At the HSE06 level, N_O in amorphous In-Ga-Zn-O (In:Ga:Zn = 4:1:1) (averaged over sites) (remark: a learned potential made the glass; not checked against measurements, and a related check on crystals missed; only 7 of 14 sites gave a value; the sites that gave a value needn't be typical) shows an O vacancy filling energy relative to ½N2 (q = 0 empty, q = -1 filled, EF at the CBM, negative if exothermic) of 1.06 eV.

According to r2SCAN, Cl on O's site in amorphous InGaZnO4 (at an O site originally bonded to Zn at 1.96 Å, In at 2.03 Å, In at 2.08 Å) (remark: a learned potential made the glass; not checked against measurements; one site in one model) has an O vacancy filling energy relative to ½Cl2 (q = 0 empty, q = +1 filled, EF at the CBM, negative if exothermic) of -2.17 eV and an O vacancy filling energy relative to ½Cl2 (q = +2 empty, q = +1 filled, EF at the CBM, negative if exothermic) of -2.02 eV.

At the DD-PBE0 level, F on O's site in amorphous In-Ga-Zn oxide (In:Ga:Zn = 1:3:2) (at an O site originally bonded to Ga at 1.82 Å, Ga at 1.88 Å, Zn at 1.94 Å) (remark: a learned potential made the glass; not checked against measurements; one site in one model) shows an O vacancy filling energy relative to ½F2 (q = 0 empty, q = +1 filled, EF at the CBM, negative if exothermic) of -3.44 eV and an O vacancy filling energy relative to ½F2 (q = +2 empty, q = +1 filled, EF at the CBM, negative if exothermic) of -5.77 eV.

At the DD-PBE0 level, F on O's site in amorphous In-Ga oxide (In:Ga = 1:2) (at an O site originally bonded to Ga at 1.82 Å, In at 2.10 Å, In at 2.21 Å) (remark: a learned potential made the glass; not checked against measurements; one site in one model) shows an O vacancy filling energy relative to ½F2 (q = 0 empty, q = +1 filled, EF at the CBM, negative if exothermic) of -3.86 eV and an O vacancy filling energy relative to ½F2 (q = +2 empty, q = +1 filled, EF at the CBM, negative if exothermic) of -5.36 eV.